Simulation summary

When HfVSb (space group I4/mmm) is calculated with r2SCAN meta-GGA, the mean atomic volume is 19.2 Å³ per atom.
When BaGaOSb (space group Pmc2₁) is calculated with r2SCAN meta-GGA, the mean atomic volume is 26.1 Å³ per atom.
When nickel cobalt oxide (Ni₃CoO₆) (space group R3) is calculated with r2SCAN+U, the mean atomic volume is 9.0 Å³ per atom.
When CNb₂Si₃Zr₃ (space group Ama2) is calculated with r2SCAN meta-GGA, the mean atomic volume is 16.1 Å³ per atom.